DFT results

bare Cu2O(111), surface Cu atom (bonded to O; 3.2 Å below the adsorbate-free surface's top heavy atom; one of 6 alike) beside reacted AlMe3 (split into CH3Al (on O), CH3 (on O) and CH3CuO (with CuO from the slab, with no bond to the surface)), coverage 0.81 per nm² by PBEsol ΔSCF on r2SCAN+rVV10 geometries (remark: its lab check passed, but had no case like this; another termination may be more stable; the surface is metastable, as it has a lower form; includes a rearrangement of the slab; other products may be lower; less sure for a transition metal in a compound) → core-level Cu 2p3/2 binding-energy shift (relative to the substrate's own line) -0.08 eV